We ran r²SCAN on rhombohedral Ti3Mo3Si2 [No. 155] (remark: the magnetic order is undecided) and found that its largest local moment is 0.23 Bohr magnetons, its μ_0M_s is 0.10 T, its magnitude of the spin polarization at the Fermi level is 14 % and its E(lowest non-FM order) − E(FM) is 3 meV per magnetic atom.
When Li2Ba3Fe4As6 [Immm] is calculated with r²SCAN, the largest local moment is 3.12 Bohr magnetons, the μ_0M_s is 0.00 T and the E(lowest non-FM order) − E(FM) is -342 meV per magnetic atom.
We ran r²SCAN+U on rhombohedral tungsten(III) oxide [No. 167] and found that its largest local moment is 1.28 Bohr magnetons and its μ_0M_s is 0.00 T.
We ran r²SCAN+U on monoclinic Co3Mn5O9 [No. 4] and found that its largest local moment is 4.01 Bohr magnetons, its μ_0M_s is 0.35 T and its E(lowest non-FM order) − E(FM) is -95 meV per magnetic atom.
We ran r²SCAN on tetragonal CaOs2O6 [No. 136] and found that its largest local moment is 0.89 Bohr magnetons, its μ_0M_s is 0.00 T and its E(lowest non-FM order) − E(FM) is -109 meV per magnetic atom.
We ran r²SCAN on Tb5YN4 [R-3m] (remark: 4f moments left out; the magnetic order is undecided) and found that its largest local moment is 0.26 Bohr magnetons, its μ_0M_s is 0.00 T, its magnitude of the spin polarization at the Fermi level is 0.00 % and its E(lowest non-FM order) − E(FM) is -2 meV per magnetic atom.
We ran r²SCAN+U on monoclinic CaFeScO4 [No. 11] and found that its largest local moment is 4.00 Bohr magnetons, its μ_0M_s is 0.00 T and its E(lowest non-FM order) − E(FM) is -52 meV per magnetic atom.
When Ag2BiNi2V2O8(AsO4) [C2/c] is calculated with r²SCAN+U (remark: the magnetic order is undecided), the largest local moment is 1.71 Bohr magnetons, the μ_0M_s is 0.18 T and the E(lowest non-FM order) − E(FM) is 0.0 meV per magnetic atom.
When monoclinic Ag2Co2In(PO4)3 [No. 15] is calculated with r²SCAN+U, the largest local moment is 2.60 Bohr magnetons, the μ_0M_s is 0.00 T and the E(lowest non-FM order) − E(FM) is -3 meV per magnetic atom.
When rhombohedral calcium diazenide [No. 166] is calculated with vdW-DF3-opt2, the largest local moment is 0.30 Bohr magnetons, the μ_0M_s is 0.00 T and the E(lowest non-FM order) − E(FM) is -50 meV per magnetic atom.
We ran r²SCAN+U on monoclinic Ag3NiCoMnO6 [No. 5] and found that its largest local moment is 2.72 Bohr magnetons, its μ_0M_s is 0.00 T and its E(lowest non-FM order) − E(FM) is -8 meV per magnetic atom.
We ran r²SCAN on monoclinic FePdAs [No. 11] and found that its largest local moment is 2.63 Bohr magnetons, its μ_0M_s is 0.00 T, its magnitude of the spin polarization at the Fermi level is 0.00 % and its E(lowest non-FM order) − E(FM) is -57 meV per magnetic atom.